DFT-HSE06 predicts that AgCdAlTe3 (Cm) has a theoretical band gap E$_g$ of 1.29 eV. DFT-HSE06 predicts that Zn2OTe (I-42d) has a theoretical band gap E$_g$ of 1.02 eV. DFT-r2SCAN gives the (105) surface of Ca1 Ge2 Pt1 (Immm) a surface formation energy of 0.89 J/m^2. DFT-r2SCAN predicts that N8 Re1 Ti15 (Imm2) has a magnetic moment of 0.00 μ_B/atom. DFT-r2SCAN gives Ba2 Mn1 O6 Ru1 (C2/m) a cell volume per atom of 13.3 Å^3/atom. RPBE predicts that the (31$\bar{1}$) surface of Ag6 In1 (C2/m) has a ΔE_H (RPBE) of 0.27 eV, a ΔE_S (RPBE) of -0.29 eV and a difference in energy of adsorption (H minus S) at the GGA-RPBE level of 0.56 eV. r2SCAN+U predicts that Ca1 F6 Sn1 (R$\bar{3}$) has a magnetic moment of 0.00 μ_B/atom. DFT-r2SCAN predicts that Au5 V1 (Cmmm) has a maximum on-site magnetic moment of 2.54 μ_B, a volume magnetization μ$_{0M}$ of 0.00 T, an absolute spin polarisation at the Fermi level of 0.00 % and an energy of the lowest non-ferromagnetic order relative to the ferromagnetic state of -42 meV per magnetic atom. DFT-r2SCAN predicts that Hf1 P27 Zr26 (Fm$\bar{3}$m) has a cell volume per atom of 18.5 Å^3/atom. DFT-r2SCAN predicts that LiSr3Pd (P-1) has a cell volume per atom of 36.5 Å^3/atom. DFT-r2SCAN predicts that P1 Ta1 (Fm$\bar{3}$m) (spin-paired calculation) has a formation enthalpy of -0.47 eV per atom. DFT-r2SCAN gives ullmannite-type BiIrSe a formation enthalpy of -0.32 eV per atom.